First-principles data

compound	space group	functional	result
PdNi2Se4	Fd-3m	r2SCAN meta-GGA	volume-normalised absorption cross-section of a small spherical particle in water over 400–700 nm 20 μm²/μm³; volume-normalised absorption cross-section of a small spherical particle in water over 700–1350 nm 5.8 μm²/μm³
PtPd3Ge4	Pm	r2SCAN meta-GGA	ε1 at 633 nm 3.4; imaginary part of the dielectric function at 633 nm 22
HfZr3Ge2	Fmm2	r2SCAN meta-GGA	unscreened Drude plasma energy 3.67 eV; lowest bare plasma energy over all polarisations 2.78 eV; lowest-energy plasmon 17.69 eV; fraction of incident sunlight absorbed by an opaque specimen 46 %; VLT (10 nm film) 27 %; hyperbolic bandwidth 0.00 eV
ThCr2Si2-type Ir2CeSi2	-	r2SCAN meta-GGA	D(EF) with spin-orbit interaction 0.57 per eV per atom
Cu6Pd12Zr	R-3	r2SCAN meta-GGA	electric field gradient (EFG) Vzz at zirconium nuclei -1.63 ×10²¹ V/m²; EFG asymmetry (Zr) 0.00; modulus of the zirconium nuclear quadrupole coupling e²Qq/h 6.95 MHz; maximum zirconium nuclear quadrupole resonance (NQR) frequency 2.08 MHz; electric field gradient (EFG) Vzz at copper nuclei 0.70 ×10²¹ V/m²; EFG asymmetry (Cu) 0.41
Y6P3Se2S	C2/m	r2SCAN meta-GGA	elastic stiffness constant C11 194 GPa; elastic stiffness constant C12 30.4 GPa; elastic stiffness constant C13 35.1 GPa; elastic stiffness constant C22 164 GPa; elastic stiffness constant C23 71.5 GPa; elastic stiffness constant C33 155 GPa
germanium(II) selenide	R-3m	r²SCAN+rVV10	ε1 at 633 nm 17; imaginary part of the dielectric function at 633 nm 11
ZrSe2I2	C2/m	r²SCAN+rVV10 shifted to the HSE06 gap	index of refraction at 589 nm for light polarized perpendicular to the ab-plane 2.70; refractive index na at 589 nm 2.97; refractive index nb at 589 nm 3.46
U6Fe16Si7C	Fm-3m	r2SCAN meta-GGA	shortest Fe–Si bond length 2.44 angstrom; shortest U–C bond length 2.51 angstrom; smallest iron–iron separation d_min 2.54 angstrom
Al3MoHf2	R-3m	r2SCAN meta-GGA	imaginary part of the interband dielectric function at 0.5 eV 52; imaginary part of the interband dielectric function at 0.75 eV 53; imaginary part of the interband dielectric function at 1 eV 39; imaginary part of the interband dielectric function at 1.25 eV 31; imaginary part of the interband dielectric function at 1.5 eV 23; imaginary part of the interband dielectric function at 2 eV 19
C26H24Br2CuN4O8	P-1	r²SCAN+rVV10	electric field gradient (EFG) Vzz at copper nuclei -13.5 ×10²¹ V/m²; EFG asymmetry (Cu) 0.07; modulus of the copper nuclear quadrupole coupling e²Qq/h 72.1 MHz; maximum copper nuclear quadrupole resonance (NQR) frequency 36.1 MHz; electric field gradient (EFG) Vzz at bromine nuclei 73.2 ×10²¹ V/m²; EFG asymmetry (Br) 0.09
SnZrHfC	P-3m1	r2SCAN meta-GGA	Hf 5d orbital occupancy per atom 3.0; Zr 4d orbital occupancy per atom 3.0; normalized first moment of the occupied Zr 4d projected density of states about EF -2.84 eV; Sn 5s orbital occupancy per atom 1.4; normalized first moment of the occupied Sn 5s projected density of states about EF -7.77 eV; Sn 5p orbital occupancy per atom 2.8